First-principles data

r2SCAN meta-GGA predicts that monoclinic manganese aluminum protactinium oxide (MnAlPa2O8) [C2/m, #12] has a sizes of spin moments (with spin-orbit coupling, Mn) of 3.20 μB.
r2SCAN meta-GGA predicts that orthorhombic Mg-Rh-Ir compound Mg6RhIr [Pmm2, #25] has a width of hyperbolic range of 0.00 eV and a mean interband ε2 from 800 to 2500 nm of 36.
r2SCAN+U gives Pb4FeSb3O13 [R3m] a mean spins with what they induce (Fe) of 5 μB.
r2SCAN shifted to the HSE06 gap predicts that SrLa2F8 [Cm] has a refractive index at long wavelengths of 1.54, an electronic permittivity of 2.37, a refractive index at 589 nm of 1.55, a birefringence at long wavelengths of 0.038, a birefringence at 589 nm of 0.039 and a Abbe number of 92.